Simulation summary

* R3m InGaZnO4 with Hf substituted for 4% of the Zn atoms (4.9×10²⁰ cm⁻³), crystal with separate Ga and Zn layers, neutral dopants in a periodic supercell, undoped r2SCAN lattice parameters, without SOC: TASK on r²SCAN geometries (remark: not checked against measurements) Fermi velocity relative to that of the undoped band, corrected for supercell zone folding 1.02, retained spectral weight (unfolded band, Fermi surface) 97 %, Hf contribution to the band at the Fermi level 0.3 %, site-projected band weight at the Fermi surface (replaced atom, before doping) 0.3 %